Calculated properties

* β-Si3N4(0001) surface terminated with 6.0 Si-H and 6.0 NH groups per nm², reaction N-H* + HfCl4 → N-HfCl3* + HCl, A = 1.50 nm², P = 10 Pa: transition-state theory on HSE06-D3(BJ)//r2SCAN+rVV10 (remark: r2SCAN+rVV10 missed its lab check on sticking probabilities; a lower path may exist; with estimated vibrations) log₁₀ of the net reaction rate per surface site (s⁻¹) at 150 °C, side reactions ignored -16.9, log₁₀ of the net reaction rate per surface site (s⁻¹) at 250 °C, side reactions ignored -13.9, log₁₀ of the net reaction rate per surface site (s⁻¹) at 350 °C, side reactions ignored -11.8, log₁₀ of the net reaction rate per surface site (s⁻¹) at 450 °C, side reactions ignored -10.3
* bare W(110) slab, reaction HfCp(NMe2)3 → C11H22HfN3* + H* (by C-H scission; HfCp(NMe2)3 = (cyclopentadienyl)tris(dimethylamido)hafnium) at a full inhibitor layer of benzaldehyde (bound by benzaldehyde → C7H5O* + ½ H2; 2.0 per nm²), less one molecule per cell,, A = 1.48 nm², P = 10 Pa: transition-state theory on rev-vdW-DF2//r2SCAN+rVV10 (remark: not checked against measurements; an unconfirmed saddle; with estimated vibrations) log₁₀ of the net reaction rate per surface site (s⁻¹) at 150 °C, side reactions ignored 4.1, log₁₀ of the net reaction rate per surface site (s⁻¹) at 250 °C, side reactions ignored 4.1, log₁₀ of the net reaction rate per surface site (s⁻¹) at 350 °C, side reactions ignored 4.0
* amorphous SiO2 with 4.1 OH per nm², reaction [C2H3O2]* + Ru(cymene)(chd) → [C2H3O2]Ru(cymene)* + chd (Ru(cymene)(chd) = (1,3-cyclohexadiene)(p-cymene)ruthenium) at a full inhibitor layer of acetic acid (bound by AcOH + OH* → C2H3O2* + H2O; 3.4 per nm²), less one molecule per cell,, 1.45 nm² cell, gas at 10 Pa: transition-state theory on ωB97M-V//r2SCAN+rVV10 (remark: not checked against measurements; from a constrained structure, not a true saddle; one patch of a glass that a learned potential made; the slab has a lower form; the true top may be higher; with estimated vibrations) log₁₀ of the net reaction rate per surface site (s⁻¹) at 150 °C, side reactions ignored -32.5, log₁₀ of the net reaction rate per surface site (s⁻¹) at 250 °C, side reactions ignored -26.8, log₁₀ of the net reaction rate per surface site (s⁻¹) at 350 °C, side reactions ignored -22.9
* bare Ru(0001), reaction [C4H9S]* + HfCpCl3 → Cl* + [C4H9S]Hf(C5H5)Cl2 (HfCpCl3 = trichloro(cyclopentadienyl)hafnium) at a full inhibitor layer of butanethiol (bound by BuSH → C4H9S* + ½ H2; 5.7 per nm²), less one molecule per cell,, 1.57 nm² cell, gas at 10 Pa: transition-state theory on r2SCAN+rVV10 (remark: not checked against measurements; from a constrained structure, not a true saddle; with estimated vibrations) log₁₀ of the net reaction rate per surface site (s⁻¹) at 150 °C, side reactions ignored -12.4, log₁₀ of the net reaction rate per surface site (s⁻¹) at 250 °C, side reactions ignored -10.4, log₁₀ of the net reaction rate per surface site (s⁻¹) at 350 °C, side reactions ignored -9.0